Task: estimate the SCAN result for the Au_Ag defect in tetragonal W4Ag in I4/m, no. 87 (1 in 5).
Answer: density of states within about 0.4 eV of the Fermi level 0.717 states/eV per atom

Q: What does optB88-vdW give for substitutional vanadium on the Ta site in D022 tantalum trialuminide in I4/mmm, no. 139 (1 in 9)?
A: The density of states within about 0.4 eV of the Fermi level is 0.195 states/eV per atom.

Q: What does DFT (PBEsol) give for In substituting for Sn in Cu2HgSnSe2Te2 in C2 (25% In)?
A: The density of states within about 0.4 eV of the Fermi level is 0.274 states/eV per atom.

Task: estimate the DFT (PBEsol) result for the Fe_Pd defect in orthorhombic TaPd2 in Immm, no. 71 (1 in 18).
Answer: density of states within about 0.4 eV of the Fermi level 0.656 states/eV per atom, spin polarisation near the Fermi level -10.46 %, net spin moment of the cell 1.694 μB and largest spin moment on one atom 1.922 μB

Task: estimate the DFT (PBEsol) result for BaW4O12 in Im-3m.
Answer: density of states within about 0.4 eV of the Fermi level 0.162 states/eV per atom

Task: estimate the DFT (PBEsol) result for orthorhombic ScSnGe2 in Cmcm, no. 63.
Answer: density of states within about 0.4 eV of the Fermi level 0.506 states/eV per atom

Q: What does r2SCAN-L give for CrPt2Al in P4/mmm?
A: The density of states within about 0.4 eV of the Fermi level is 0.526 states/eV per atom, the spin polarisation near the Fermi level is 36.00 % and the largest spin moment on one atom is 3.332 μB.

Q: What does BLYP give for monoclinic RhPt2Pd8 in C2/m, no. 12?
A: The density of states within about 0.4 eV of the Fermi level is 1.683 states/eV per atom.

Task: estimate the HSE12s result for tetragonal IrRh6Zn in P4/mmm, no. 123.
Answer: density of states within about 0.4 eV of the Fermi level 0.607 states/eV per atom

Task: estimate the r2SCAN meta-GGA result for the Ge_Si defect (next to 1 Ir, 1 Si and 7 Y) in monoclinic Y2IrSi2 in C2/m, no. 12 (1 in 12) (remark: doubtful: the average over energy may be far from the value at the Fermi level itself, and can even change the other way).
Answer: density of states within about 0.4 eV of the Fermi level 0.548 states/eV per atom

Q: What does HSE06 hybrid DFT give for tetragonal Sc4Ni5Zn in P4/mmm, no. 123?
A: The density of states within about 0.4 eV of the Fermi level is 0.456 states/eV per atom.

Q: What does r2SCAN+D3(BJ)+SOC give for the Sn_Ga^0 defect in orthorhombic Y5Ga2Sn in Fmmm, no. 69 (32-atom cell)?
A: The density of states within about 0.4 eV of the Fermi level is 0.892 states/eV per atom.